With r2SCAN, we obtain for TaNiPt4 [Cmmm] a resistivity–mean free path product along the worst axis of 20.1 ×10⁻¹⁶ Ω m².